DFT results

r2SCAN meta-GGA predicts that Fe_La in A-type lanthanum(III) oxide (total spin moment of 6 μB in the +3 charge state and 7 μB in the +2 charge state, with a metastable structure in the +3 charge state) (remark: the same atoms are lower as another defect; may be a broken-symmetry spin state; the spin is unsure; a lower electronic state was found; such values missed their lab check) has an accepting-mode phonon energy ħΩ for charge state +3, along the +3/+2 configuration coordinate of 31 meV, a reorganization energy in charge state +2, from the optimized geometry of charge state +3 of 1.14 eV, an electron–phonon coupling strength (Huang–Rhys factor) in charge state +2, from the geometry of charge state +3 of 30, an accepting-mode phonon energy ħΩ for charge state +2, along the +3/+2 configuration coordinate of 33 meV and an emission FWHM at 0 K for electron capture in charge state +3 of 0.53 eV.
r2SCAN meta-GGA predicts that the Hᵢ–S_O complex in monoclinic gallia (O site with 3 Ga ligands, mean bond length 1.91 Å, net spin moment 0 μB when the charge is +3 and 1 μB when it is +2) (remark: one charge is never the lowest (negative U); the pair isn't bound at some charges; one vibration describes it poorly; such values missed their lab check) has an accepting-mode phonon energy ħΩ for charge state +3, along the +3/+2 configuration coordinate of 60 meV and an accepting-mode phonon energy ħΩ for charge state +2, along the +3/+2 configuration coordinate of 35 meV.
r2SCAN meta-GGA gives Sr_Hf in hafnium zirconate (space group #7) (M_tot = 1 μ_B at q = +1, M_tot = 0 μ_B at q = 0) (remark: the same atoms are lower as another defect; such values missed their lab check) an accepting-mode phonon energy ħΩ for charge state +1, along the +1/0 configuration coordinate of 28 meV, a reorganization energy in charge state 0, from the optimized geometry of charge state +1 of 1.24 eV, an electron–phonon coupling strength (Huang–Rhys factor) in charge state 0, from the geometry of charge state +1 of 33, an accepting-mode phonon energy ħΩ for charge state 0, along the +1/0 configuration coordinate of 32 meV and an emission FWHM at 0 K for electron capture in charge state +1 of 0.59 eV.
r2SCAN meta-GGA predicts that N_O in anatase titania (total spin moment of 1 μB in the +6 charge state and 0 μB in the +5 charge state, with a metastable structure in the +5 charge state) (remark: it has rearranged away from the named sites; one charge is never the lowest (negative U); an unsure charge correction; such values missed their lab check) has an accepting-mode phonon energy ħΩ for charge state +6, along the +6/+5 configuration coordinate of 45 meV, a reorganization energy in charge state +5, from the optimized geometry of charge state +6 of 1.60 eV, an electron–phonon coupling strength (Huang–Rhys factor) in charge state +5, from the geometry of charge state +6 of 28 and an accepting-mode phonon energy ħΩ for charge state +5, along the +6/+5 configuration coordinate of 53 meV.